formula, space group, method, atomic volume [Å³ per atom]
RuTcI4Cl2, "C2/m, monoclinic", HSE06+D3, 29.2